ordered AlAs0.6Sb0.4 in No. 44, (100)-oriented surface, 8.3 Å thick layer / SCAN / computed band gap 1.3 eV
Zn2TiO4 in No. 227, Ti_Zn× center, 28-atom host supercell, chemical potentials taken from the elemental phases / DFT-r2SCAN / defect formation energy -1.7 eV
CuAgCl8 in C2 / rev-vdW-DF2 / reflectance at 589 nm 10.31 % / refractive index at 589 nm 1.657 / extinction coefficient at 589 nm 0.574 / refractive index at 193 nm 2.292 / extinction coefficient at 193 nm 0.298
Mg4SnSe3Te2 in No. 8 / SevenNet-0 (machine-learned potential) / volume 25 Å³/atom